Computed values

Be2PH (R-3m) / an optimally tuned hybrid (PBE-based) / computed excess of the least direct gap over the band gap, by the optimally tuned hybrid 0.93 eV / tuned share of exact exchange at short range 26.0 % / spread of the Wannier function that it's tuned on 2.65 Å²
LiZrRhSn (F-43m) / an optimally tuned hybrid (PBE-based, with a spin-orbit correction) / computed excess of the least direct gap over the band gap, by the optimally tuned hybrid 0.54 eV
ZnIn2GeN4 (I-4) / an optimally tuned hybrid (PBE-based, with a spin-orbit correction) / computed excess of the least direct gap over the band gap, by the optimally tuned hybrid 0.00 eV
AgAl2SbTe2 (I-4m2) / an optimally tuned hybrid (PBE-based, with a spin-orbit correction) / computed excess of the least direct gap over the band gap, by the optimally tuned hybrid 0.00 eV
NaIrSe2 (P-3m1) / an optimally tuned hybrid (PBE-based, with a spin-orbit correction) / computed excess of the least direct gap over the band gap, by the optimally tuned hybrid 0.13 eV
β-niobium oxynitride / an optimally tuned hybrid (PBE-based, with a spin-orbit correction) / computed excess of the least direct gap over the band gap, by the optimally tuned hybrid 0.12 eV
wolframite-type scandium tantalate / an optimally tuned hybrid (PBE-based, with a spin-orbit correction) / computed excess of the least direct gap over the band gap, by the optimally tuned hybrid 0.00 eV
tetragonal silicon disulfide (I-42d) / an optimally tuned hybrid (PBE-based) / computed excess of the least direct gap over the band gap, by the optimally tuned hybrid 0.12 eV / tuned share of exact exchange at short range 32.6 % / spread of the Wannier function that it's tuned on 1.86 Å²
Bi2O2S (Pnnm) / an optimally tuned hybrid (PBE-based, with a spin-orbit correction) / computed excess of the least direct gap over the band gap, by the optimally tuned hybrid 0.45 eV
PbGa2O5 (P2_1/c) / an optimally tuned hybrid (PBE-based, with a spin-orbit correction) / computed excess of the least direct gap over the band gap, by the optimally tuned hybrid 0.01 eV
lanthanum aluminum oxide (Imma) / an optimally tuned hybrid (PBE-based, with a spin-orbit correction) / computed excess of the least direct gap over the band gap, by the optimally tuned hybrid 0.03 eV
wurtzite aluminum nitride / an optimally tuned hybrid (PBE-based) / computed excess of the least direct gap over the band gap, by the optimally tuned hybrid 0.00 eV / tuned share of exact exchange at short range 30.0 % / spread of the Wannier function that it's tuned on 1.29 Å²
chalcopyrite copper aluminum telluride / an optimally tuned hybrid (PBE-based, with a spin-orbit correction) / computed excess of the least direct gap over the band gap, by the optimally tuned hybrid 0.00 eV
CsSnBi (Pnma) / an optimally tuned hybrid (PBE-based, with a spin-orbit correction) / computed excess of the least direct gap over the band gap, by the optimally tuned hybrid 0.11 eV
beta-mercury(II) iodate / an optimally tuned hybrid (PBE-based, with a spin-orbit correction) / computed excess of the least direct gap over the band gap, by the optimally tuned hybrid 0.01 eV
Si2BP (I-42d) / an optimally tuned hybrid (PBE-based) / computed excess of the least direct gap over the band gap, by the optimally tuned hybrid 0.00 eV / tuned share of exact exchange at short range 19.4 % / spread of the Wannier function that it's tuned on 1.90 Å²
rock-salt calcium telluride (Fm-3m) / an optimally tuned hybrid (PBE-based, with a spin-orbit correction) / computed excess of the least direct gap over the band gap, by the optimally tuned hybrid 1.31 eV
FrH (Fm-3m) / an optimally tuned hybrid (PBE-based, with a spin-orbit correction) / computed excess of the least direct gap over the band gap, by the optimally tuned hybrid 0.00 eV
Ca7Si16O39 (R3) / an optimally tuned hybrid (PBE-based) / computed excess of the least direct gap over the band gap, by the optimally tuned hybrid 0.00 eV / tuned share of exact exchange at short range 26.9 % / spread of the Wannier function that it's tuned on 1.90 Å²
SrLu2O4 (Cmcm) / an optimally tuned hybrid (PBE-based, with a spin-orbit correction) / computed excess of the least direct gap over the band gap, by the optimally tuned hybrid 0.12 eV
Cu4Re6Te3S8 (R-3c) / an optimally tuned hybrid (PBE-based, with a spin-orbit correction) / computed excess of the least direct gap over the band gap, by the optimally tuned hybrid 0.00 eV
HfSnO4 (P2_12_12) / an optimally tuned hybrid (PBE-based, with a spin-orbit correction) / computed excess of the least direct gap over the band gap, by the optimally tuned hybrid 0.02 eV
lanthanum oxytelluride (I4/mmm) / an optimally tuned hybrid (PBE-based, with a spin-orbit correction) / computed excess of the least direct gap over the band gap, by the optimally tuned hybrid 0.17 eV
NaSbSe2 (R-3m) / an optimally tuned hybrid (PBE-based, with a spin-orbit correction) / computed excess of the least direct gap over the band gap, by the optimally tuned hybrid 0.23 eV
ordered Sb2Te0.5S2.5 (Pmn2_1) / an optimally tuned hybrid (PBE-based, with a spin-orbit correction) / computed excess of the least direct gap over the band gap, by the optimally tuned hybrid 0.12 eV
molybdic oxide (P31m) / an optimally tuned hybrid (PBE-based, with a spin-orbit correction) / computed excess of the least direct gap over the band gap, by the optimally tuned hybrid 0.38 eV
2H-SiC (P63mc) / an optimally tuned hybrid (PBE-based) / computed excess of the least direct gap over the band gap, by the optimally tuned hybrid 1.88 eV / tuned share of exact exchange at short range 25.0 % / spread of the Wannier function that it's tuned on 1.97 Å²
barium orthotellurate (I4/m) / an optimally tuned hybrid (PBE-based, with a spin-orbit correction) / computed excess of the least direct gap over the band gap, by the optimally tuned hybrid 0.04 eV
Be2VN3 (Cc) / an optimally tuned hybrid (PBE-based) / computed excess of the least direct gap over the band gap, by the optimally tuned hybrid 0.29 eV / tuned share of exact exchange at short range 16.8 % / spread of the Wannier function that it's tuned on 1.58 Å²
BONH2 (P2_1/c) / an optimally tuned hybrid (PBE-based) / computed excess of the least direct gap over the band gap, by the optimally tuned hybrid 0.00 eV / tuned share of exact exchange at short range 38.8 % / spread of the Wannier function that it's tuned on 1.12 Å²
BaNd2PdO5 (P4/mbm) / an optimally tuned hybrid (PBE-based) (remark: 4f levels left out) / computed excess of the least direct gap over the band gap, by the optimally tuned hybrid 0.07 eV / tuned share of exact exchange at short range 23.3 % / spread of the Wannier function that it's tuned on 1.56 Å²
ordered In0.5Al0.5F2 (Cc) / an optimally tuned hybrid (PBE-based, with a spin-orbit correction) / computed excess of the least direct gap over the band gap, by the optimally tuned hybrid 0.61 eV